Formula & Symmetry & measured & Method & Formation energy [eV/atom] \\
\hline
Ta2AgRbO6 & Fm-3m & - & DFT-r2SCAN & -2.5 \\
TaTlSe2 & P-6m2 & - & DFT-r2SCAN & -0.8 \\
BaRhSn3 & I4mm & - & DFT-r2SCAN & -0.6 \\
SrCa2O6 & I4/mmm & - & DFT-r2SCAN & -2.1 \\
Ag2Pd & I4/mmm & - & DFT-r2SCAN & -0.1 \\
ZnSrH & Cmcm & - & r2SCAN+rVV10 & -0.4 \\
CsCl-type cesium fluoride & - & CsF (NaCl type, Fm-3m): formation enthalpy -555 kJ/mol & r2SCAN+rVV10 & -2.9 \\
PtNb6Hf & P4mm & - & DFT-r2SCAN & -0.2 \\